Calculated properties

Al₂NP (space group R3m, No. 160), (11-20) surface plane, d_slab = 6.9 Å by HSE -> computed smallest direct gap 2.202 eV
Cu₃AgCo (space group Imm2, No. 44) by revPBE (remark: doubtful: it includes the strain energy of another functional's geometry) -> formation energy 0.27 eV per atom
InB₃N₄ (space group Pm, No. 6) by GGA-PBEsol -> lattice constant a 4.552 Å, lattice constant b 2.650 Å, lattice constant c 5.760 Å, density 4.888 g/cm³, mean distance to the nearest neighbour 1.562 Å, mean distance from In to its 4 nearest neighbours 2.125 Å
rutile GeO2 (space group P42/mnm), neutral F interstitial, 24-atom cell by r²SCAN -> net spin moment of the cell 1 μB, largest spin moment on one atom 0.624 μB